Calculated properties

| Compound | Space group | Method | Result |
|---|---|---|---|
| DyK₂SbTe₄ | P2/m | r2SCAN+rVV10 shifted to the HSE06 gap | refractive index at 589 nm for light polarized nearly perpendicular to the ab plane 3.17; RI at 589 nm (vibration direction 3° from a) 4.29; refractive index n along [010] at λ = 589 nm 4.38 |
| KNaWF₆ (potassium sodium tungsten fluoride) | P-31c | r2SCAN+U shifted to the HSE06 gap | ordinary refractive index at 589 nm 1.46; refractive index for 589 nm light polarised parallel to the c-axis 1.45 |
| H₂O₄TbTm | Pm | r2SCAN shifted to the HSE06 gap | n(589 nm, E ⊥ ab) 1.82; refractive index n along [010] at λ = 589 nm 1.87; refractive index for 589 nm light polarised parallel to the a-axis 1.87 |
| Na₃LaU₂Se₆ (sodium lanthanum uranium selenide) | C2/m | r2SCAN+rVV10 shifted to the HSE06 gap | RI at 589 nm (vibration direction 31° from a) 1.84; refractive index n at 31° from [010] (λ = 589 nm) 1.85; n(589 nm, E ⊥ ab) 2.36 |